We ran PET-MAD-S 1.6 (machine-learned potential) on C1 Ge4 Si3 Sn2 in R3m (remark: without LO-TO splitting) and found that its maximum zone-center phonon frequency (no LO-TO splitting) is 759 cm⁻¹. When Al8AsP3Sb4 in R3m is calculated with HSE06@PBE, the calculated band gap is 1.03 eV. When In2 N1 P1 in R3m is calculated with GGA-PBE, the frequency of the lowest Γ-point optical mode (negative values denote imaginary frequencies) is 61.43 cm⁻¹. We ran SevenNet-0 (machine-learned potential) on Co1 Ni1 Si2 Ta1 in I-4m2 (remark: doubtful: it relaxed to a cell whose proportions differ from the given one's by over 8%) and found that its elastic constant C11 is 213.1 GPa, its elastic constant C12 is 224.2 GPa, its elastic constant C13 is 168.6 GPa, its elastic constant C33 is 250.7 GPa and its elastic constant C44 is 31.18 GPa. When Ga3 In3 P1 Sb5 in Cm is calculated with PET-OMAD-S (machine-learned potential), the B_0 is 48 GPa. When Ga2 Ru1 in P4/mmm is calculated with DFT-LDA, the electronic density of states near the Fermi level (within about 0.2 eV) is 0.349 states/eV per atom and the average Fermi velocity is 8.802 10⁵ m/s. When O8 Ti3 Zr1 in C222 (uniaxial strain ε = -2.4% along [001]) is calculated with rigid-ion Morse (force field), the mean atomic volume is 12.1 Å³ per atom. When Al1 As4 In4 N1 in Cm is calculated with r²SCAN, the mean bond length between the N site and its 4 nearest neighbours is 2.192 angstrom.